Simulation summary

[N12-SX] MgCuP (space group F-43m, #216), (110)-oriented surface, 10.2 Å film: calculated bandgap energy = 1.2 eV